Compound & System & Theory & Remark & Result \\
\hline
S–Os pair (neutral atoms, isolated) & lowest-energy state found, zero impact parameter, as a function of c.m. collision energy & scalar-relativistic r2SCAN & not checked against measurements & classical turning point at 300 eV 0.820 angstrom; classical turning point at 1000 eV 0.586 angstrom; classical turning point at 3000 eV 0.4138 angstrom \\
In–Pt pair (neutral atoms, isolated) & lowest-energy state found, zero impact parameter, as a function of c.m. collision energy & scalar-relativistic LDA & not checked against measurements; lacks spin-orbit coupling, which matters here & classical turning point at 1 eV 1.872 angstrom; classical turning point at 3 eV 1.816 angstrom; classical turning point at 10 eV 1.685 angstrom; classical turning point at 30 eV 1.500 angstrom; classical turning point at 100 eV 1.246 angstrom \\
Sr–Bi pair (neutral atoms, isolated) & lowest-energy state found, zero impact parameter, as a function of c.m. collision energy & scalar-relativistic MP2 & not checked against measurements; lacks spin-orbit coupling, which matters here; less sure, as one determinant describes the pair poorly & classical turning point at 1 eV 2.499 angstrom \\
Be–N pair (neutral atoms, isolated) & lowest-energy state found, zero impact parameter, as a function of c.m. collision energy & scalar-relativistic LDA & not checked against measurements & classical turning point at 1 eV 1.079 angstrom; classical turning point at 3 eV 1.019 angstrom; classical turning point at 10 eV 0.896 angstrom; classical turning point at 30 eV 0.721 angstrom; classical turning point at 100 eV 0.4693 angstrom; classical turning point at 300 eV 0.3038 angstrom \\
Li–Fe pair (neutral atoms, isolated) & lowest-energy state found, zero impact parameter, as a function of c.m. collision energy & scalar-relativistic PBE0 & not checked against measurements & classical turning point at 1000 eV 0.2592 angstrom; classical turning point at 3000 eV 0.1491 angstrom \\
an isolated pair of neutral Cs and Os atoms & lowest electronic state found, head-on collision, by centre-of-mass energy & scalar-relativistic PBE0 & not checked against measurements & classical turning point at 300 eV 1.021 angstrom; classical turning point at 1000 eV 0.765 angstrom; classical turning point at 3000 eV 0.564 angstrom \\
Al–Ti pair (neutral atoms, isolated) & lowest-energy state found, zero impact parameter, as a function of c.m. collision energy & scalar-relativistic PBE0 & not checked against measurements & classical turning point at 1000 eV 0.4281 angstrom; classical turning point at 3000 eV 0.2737 angstrom \\
Ni–Mo pair (neutral atoms, isolated) & lowest-energy state found, zero impact parameter, as a function of c.m. collision energy & scalar-relativistic r2SCAN & not checked against measurements & classical turning point at 1 eV 1.724 angstrom; classical turning point at 3 eV 1.622 angstrom; classical turning point at 10 eV 1.447 angstrom; classical turning point at 30 eV 1.249 angstrom; classical turning point at 100 eV 1.014 angstrom; classical turning point at 300 eV 0.803 angstrom \\
Ti–Ag pair (neutral atoms, isolated) & lowest-energy state found, zero impact parameter, as a function of c.m. collision energy & scalar-relativistic Hartree-Fock & not checked against measurements & classical turning point at 1 eV 2.222 angstrom; classical turning point at 3 eV 1.986 angstrom; classical turning point at 10 eV 1.664 angstrom; classical turning point at 30 eV 1.360 angstrom; classical turning point at 100 eV 1.060 angstrom; classical turning point at 300 eV 0.818 angstrom \\
La–Hf pair (neutral atoms, isolated) & lowest-energy state found, zero impact parameter, as a function of c.m. collision energy & scalar-relativistic MP2 & not checked against measurements; lacks spin-orbit coupling, which matters here & classical turning point at 30 eV 1.527 angstrom; classical turning point at 100 eV 1.251 angstrom \\
an isolated pair of neutral Te and Xe atoms & lowest electronic state found, head-on collision, by centre-of-mass energy & scalar-relativistic r2SCAN & not checked against measurements & classical turning point at 1000 eV 0.750 angstrom; classical turning point at 3000 eV 0.537 angstrom \\
F–Ge pair (neutral atoms, isolated) & lowest-energy state found, zero impact parameter, as a function of c.m. collision energy & scalar-relativistic Hartree-Fock & not checked against measurements & classical turning point at 1000 eV 0.414 angstrom; classical turning point at 3000 eV 0.2696 angstrom \\
an isolated pair of neutral S atoms & lowest electronic state found, head-on collision, by centre-of-mass energy & scalar-relativistic ωB97M-V & not checked against measurements & classical turning point at 1000 eV 0.4287 angstrom; classical turning point at 3000 eV 0.2637 angstrom \\
Li–As pair (neutral atoms, isolated) & lowest-energy state found, zero impact parameter, as a function of c.m. collision energy & scalar-relativistic Hartree-Fock & not checked against measurements & classical turning point at 1 eV 1.831 angstrom; classical turning point at 3 eV 1.612 angstrom; classical turning point at 10 eV 1.269 angstrom; classical turning point at 30 eV 0.933 angstrom; classical turning point at 100 eV 0.664 angstrom; classical turning point at 300 eV 0.4602 angstrom \\
C–Ti pair (neutral atoms, isolated) & lowest-energy state found, zero impact parameter, as a function of c.m. collision energy & scalar-relativistic MP2 & not checked against measurements & classical turning point at 1000 eV 0.3261 angstrom; classical turning point at 3000 eV 0.1984 angstrom \\
Br–Tl pair (neutral atoms, isolated) & lowest-energy state found, zero impact parameter, as a function of c.m. collision energy & scalar-relativistic Hartree-Fock & not checked against measurements & classical turning point at 300 eV 0.960 angstrom; classical turning point at 1000 eV 0.711 angstrom; classical turning point at 3000 eV 0.518 angstrom \\
Ne–Hf pair (neutral atoms, isolated) & lowest-energy state found, zero impact parameter, as a function of c.m. collision energy & scalar-relativistic CCSD(T) & not checked against measurements; lacks spin-orbit coupling, which matters here; less sure, as one determinant describes the pair poorly & classical turning point at 100 eV 0.936 angstrom; classical turning point at 300 eV 0.713 angstrom \\
an isolated pair of neutral Cr and Ta atoms & lowest electronic state found, head-on collision, by centre-of-mass energy & scalar-relativistic r2SCAN & not checked against measurements; lacks spin-orbit coupling, which matters here & classical turning point at 1 eV 1.625 angstrom; classical turning point at 3 eV 1.545 angstrom; classical turning point at 10 eV 1.406 angstrom; classical turning point at 30 eV 1.243 angstrom; classical turning point at 100 eV 1.032 angstrom \\
K–Cd pair (neutral atoms, isolated) & lowest-energy state found, zero impact parameter, as a function of c.m. collision energy & scalar-relativistic PBE0 & not checked against measurements & classical turning point at 1000 eV 0.591 angstrom; classical turning point at 3000 eV 0.4005 angstrom \\
an isolated pair of neutral B and As atoms & lowest electronic state found, head-on collision, by centre-of-mass energy & scalar-relativistic ωB97M-V & not checked against measurements & classical turning point at 1000 eV 0.3458 angstrom; classical turning point at 3000 eV 0.2082 angstrom \\
an isolated pair of neutral Mn and Nb atoms & lowest electronic state found, head-on collision, by centre-of-mass energy & scalar-relativistic LDA & not checked against measurements & classical turning point at 1 eV 1.426 angstrom; classical turning point at 3 eV 1.391 angstrom; classical turning point at 10 eV 1.307 angstrom; classical turning point at 30 eV 1.175 angstrom; classical turning point at 100 eV 0.980 angstrom; classical turning point at 300 eV 0.791 angstrom \\
an isolated pair of neutral Rb and Mo atoms & lowest electronic state found, head-on collision, by centre-of-mass energy & scalar-relativistic PBE0 & not checked against measurements & classical turning point at 1000 eV 0.646 angstrom; classical turning point at 3000 eV 0.4632 angstrom \\
an isolated pair of neutral C and Mn atoms & lowest electronic state found, head-on collision, by centre-of-mass energy & scalar-relativistic LDA & not checked against measurements & classical turning point at 1 eV 1.147 angstrom; classical turning point at 3 eV 1.109 angstrom; classical turning point at 10 eV 1.014 angstrom; classical turning point at 30 eV 0.875 angstrom; classical turning point at 100 eV 0.691 angstrom; classical turning point at 300 eV 0.518 angstrom \\
Tl–Pb pair (neutral atoms, isolated) & lowest-energy state found, zero impact parameter, as a function of c.m. collision energy & scalar-relativistic Hartree-Fock & not checked against measurements; lacks spin-orbit coupling, which matters here & classical turning point at 1 eV 2.327 angstrom; classical turning point at 3 eV 2.169 angstrom; classical turning point at 10 eV 1.912 angstrom; classical turning point at 30 eV 1.638 angstrom; classical turning point at 100 eV 1.346 angstrom \\
an isolated pair of neutral Ar and Zn atoms & lowest electronic state found, head-on collision, by centre-of-mass energy & scalar-relativistic Hartree-Fock & not checked against measurements & classical turning point at 1000 eV 0.508 angstrom; classical turning point at 3000 eV 0.337 angstrom \\
Cu–Xe pair (neutral atoms, isolated) & lowest-energy state found, zero impact parameter, as a function of c.m. collision energy & scalar-relativistic LDA & not checked against measurements & classical turning point at 1000 eV 0.639 angstrom; classical turning point at 3000 eV 0.4574 angstrom \\
H–Pd pair (neutral atoms, isolated) & lowest-energy state found, zero impact parameter, as a function of c.m. collision energy & scalar-relativistic PBE0 & not checked against measurements & classical turning point at 1 eV 1.086 angstrom; classical turning point at 3 eV 1.014 angstrom; classical turning point at 10 eV 0.872 angstrom; classical turning point at 30 eV 0.701 angstrom; classical turning point at 100 eV 0.508 angstrom; classical turning point at 300 eV 0.3446 angstrom \\
Ti–La pair (neutral atoms, isolated) & lowest-energy state found, zero impact parameter, as a function of c.m. collision energy & scalar-relativistic PBE0 & not checked against measurements & classical turning point at 1 eV 1.866 angstrom; classical turning point at 3 eV 1.771 angstrom; classical turning point at 10 eV 1.603 angstrom; classical turning point at 30 eV 1.383 angstrom; classical turning point at 100 eV 1.106 angstrom; classical turning point at 300 eV 0.859 angstrom \\
Cr–Hf pair (neutral atoms, isolated) & lowest-energy state found, zero impact parameter, as a function of c.m. collision energy & scalar-relativistic ωB97M-V & not checked against measurements; lacks spin-orbit coupling, which matters here & classical turning point at 1 eV 1.809 angstrom; classical turning point at 3 eV 1.667 angstrom; classical turning point at 10 eV 1.468 angstrom; classical turning point at 30 eV 1.267 angstrom; classical turning point at 100 eV 1.036 angstrom \\
C–Sb pair (neutral atoms, isolated) & lowest-energy state found, zero impact parameter, as a function of c.m. collision energy & scalar-relativistic LDA & not checked against measurements & classical turning point at 1 eV 1.442 angstrom; classical turning point at 3 eV 1.396 angstrom; classical turning point at 10 eV 1.285 angstrom; classical turning point at 30 eV 1.112 angstrom; classical turning point at 100 eV 0.861 angstrom; classical turning point at 300 eV 0.639 angstrom \\
an isolated pair of neutral Tc and Tl atoms & lowest electronic state found, head-on collision, by centre-of-mass energy & scalar-relativistic CCSD(T) & not checked against measurements; lacks spin-orbit coupling, which matters here & classical turning point at 1 eV 2.169 angstrom; classical turning point at 3 eV 2.028 angstrom; classical turning point at 10 eV 1.808 angstrom; classical turning point at 30 eV 1.550 angstrom; classical turning point at 100 eV 1.249 angstrom \\
Ni–Se pair (neutral atoms, isolated) & lowest-energy state found, zero impact parameter, as a function of c.m. collision energy & scalar-relativistic PBE0 & not checked against measurements & classical turning point at 1 eV 1.624 angstrom; classical turning point at 3 eV 1.556 angstrom; classical turning point at 10 eV 1.416 angstrom; classical turning point at 30 eV 1.228 angstrom; classical turning point at 100 eV 0.994 angstrom; classical turning point at 300 eV 0.790 angstrom \\